ordered Mg0.4Zn0.6O (I4/mmm) (+3% biaxial strain in the (001) plane) was studied in r²SCAN, where its volume equals 9.9 A^3/atom.

PdAgO2 (R-3m) was studied in HSE06, where its volume equals 13.5 A^3/atom.